DFT results

crystal, space group, theory, result, observed
β-VTeO4, P21/c, r2SCAN+U, mass density 4.95 g/cm³; formation energy ΔEcp relative to the most competing phases 10 meV per atom, -
PtHo2, "Pnma, orthorhombic", r²SCAN, mass density 11.97 g/cm³; formation energy ΔEcp relative to the most competing phases -27 meV per atom; DOS at EF 0.86 per eV per atom, -
GaCu4Ca, "P-6m2, hexagonal", r²SCAN, mass density 6.59 g/cm³; formation energy ΔEcp relative to the most competing phases -1 meV per atom; energy of cohesion 3.63 eV per atom; DOS at EF 0.34 per eV per atom, -
CaMg2Cu9, P63/mmc, r²SCAN, mass density 6.38 g/cm³; formation energy ΔEcp relative to the most competing phases -3 meV per atom; energy of cohesion 3.50 eV per atom; DOS at EF 0.32 per eV per atom, -
enargite-type Cu3PS4, -, r²SCAN, mass density 4.24 g/cm³; formation energy ΔEcp relative to the most competing phases -64 meV per atom; energy of cohesion 3.73 eV per atom, -
Pd2HgTe3, "P-3m1, trigonal", GGA-PBEsol, mass density 9.24 g/cm³; formation energy ΔEcp relative to the most competing phases -5 meV per atom; DOS at EF 0.25 per eV per atom, -
Sr3CrS5, P63/mcm, r²SCAN, mass density 3.97 g/cm³; formation energy ΔEcp relative to the most competing phases 110 meV per atom; energy of cohesion 4.44 eV per atom; DOS at EF 0.07 per eV per atom, -
FeHoO3, "Pnma, orthorhombic", r²SCAN, mass density 8.06 g/cm³; formation energy ΔEcp relative to the most competing phases -4 meV per atom, "density 7.956 g/cm³ (single crystal, X-ray density, X-ray diffraction)"
Hf2Sn, Pnma, r²SCAN, mass density 12.25 g/cm³; formation energy ΔEcp relative to the most competing phases 28 meV per atom; energy of cohesion 5.69 eV per atom; DOS at EF 0.65 per eV per atom, -
CrTiSbO6, P42nm, r2SCAN+U, mass density 5.47 g/cm³; formation energy ΔEcp relative to the most competing phases 2 meV per atom, -
ZnNiY2Si2, "Pmm2, orthorhombic", r²SCAN, mass density 5.23 g/cm³; formation energy ΔEcp relative to the most competing phases 7 meV per atom; energy of cohesion 4.73 eV per atom; DOS at EF 0.52 per eV per atom, -
Fe4TaHf, "P-3m1, trigonal", r²SCAN, mass density 11.57 g/cm³; formation energy ΔEcp relative to the most competing phases 13 meV per atom; energy of cohesion 5.66 eV per atom; DOS at EF 0.70 per eV per atom, -